- a-Si$_{3}$N$_{4}$ with 4.3 NH$_{2}$/nm² and 4.3 NH/nm², intact adsorbed SiMe3(NHSiMe3), coverage = 0.86/nm2: r2SCAN on r2SCAN+rVV10 geometries (remark: one small patch, and a learned potential made the glass; the surface is metastable, as it has a lower form) shift of the vacuum level by the adsorbate (relative to the adsorbate-free surface) 0.51 eV
- OH-terminated MgO(111) (initial bridging hydroxyl density 13.1 nm⁻²) with 6.6 OH/nm² exchanged for Br, simulation cell with a 0.92 nm² cross-section parallel to the surface: r2SCAN+rVV10 (remark: a rebuilt layer, which a real surface needn't reach) shift of the vacuum level from the unmodified surface (against the potential deep in the slab) 4.46 eV
- CoSi$_{2}$(110) slab with one Sb atom substituted at the Co site 3.8 Å below its Co/Si-terminated surface: RPBE on rescaled rev-vdW-DF2 geometries (remark: the same calculation in rev-vdW-DF2 missed its lab check on pure metals) substitution energy (Sb taken from gaseous SbH3 minus 3/2 H2, Co returned to ferromagnetic solid Co) 2.73 eV
- reaction MoH2(cyclo[CCHCHCHCH])(Cp)* → MoH2(Cp)* + cyclo[CCHCHCHCH]* on Si-terminated Mo5Si3(110): harmonic transition-state theory on rev-vdW-DF2 (remark: this method missed its lab check on barriers) log10 of the forward rate constant in s⁻¹ (200 °C) 7.9, log10 of the forward rate constant in s⁻¹ (300 °C) 8.8, log10 of the forward rate constant in s⁻¹ (400 °C) 9.4, log10 of the backward rate constant in s⁻¹ (300 °C, per site at unit coverages) 0.5
- interstitial H near the interface of SiO2 on relaxed Si0.25Ge0.75(001), site in a-SiO$_{2}$ at 1.2 Å from interface no. 2, bound to 1 Ge in the +1 state and to 1 Si in the -1 state: TASK (remark: one site in one model; its rebonding leaves an atom further out short of a bond; its depth differs with its charge; the same calculation in HSE06 missed its lab check) effective correlation energy U (charge 0) 0.05 eV
- SiH2Cl2 adsorbed on Si-terminated PtSi(011) (axes b < a < c) precovered with 3.8 CH2CHCH2 per nm², 1.58 nm² of surface per periodic cell: optB88-vdW//rev-vdW-DF2 (remark: the same calculation in rev-vdW-DF2 missed its lab check on clean surfaces) adsorption energy (negative if bound) -0.57 eV, change in adsorption energy from the clean surface (positive if weaker) -0.11 eV
- the gas-phase abstraction Ru(cod)(CO)3 + H → Ru(cyclo[CH2CH2CHCHCH2CHCHCH])(CO)3 + H2, cod: 1,5-cyclooctadiene: transition-state theory with Eckart tunneling on ωB97M-V//ωB97X-D3(BJ) (remark: not checked against measurements) log10 of the reaction probability per collision (100 °C, high-pressure limit) -4.2, log10 of the reaction probability per collision (200 °C, high-pressure limit) -3.8, log10 of the reaction probability per collision (300 °C, high-pressure limit) -3.6, log10 of the reaction probability per collision (400 °C, high-pressure limit) -3.3
- diamond cubic Si, sodium–platinum defect pair (Na$_\text{i}$–Pt$_\text{Si}$), charge 0, spin 1/2, about C1 symmetry, nucleus: Si with 4 Si at 2.33 to 2.36 Å, 3.96 Å from the atom with the most spin: r2SCAN on HSE06 geometries (remark: the ground state is unsure; the isotropic part lacks core polarization) isotropic ²⁹Si hyperfine coupling a -22.5 MHz, axial ²⁹Si hyperfine coupling b (A∥ = a + 2b) -3.53 MHz